compound & space group & theory & magnetic moment [μB per atom] \\
\hline
Sr4O2(SO4)S & P-1, #2 & r2SCAN & 0.00 \\